DFT results

compound  case  theory  remark  ΔE of ligand uptake [eV]
ZrF4(-111) in the β phase  reaction ZrH* + F* + SiH4(g) → ZrH2* + SiH3F(g) at a top Zr atom (originally bonded to 6 F), 1.80 nm² cell  r²SCAN+rVV10  not checked against measurements  0.96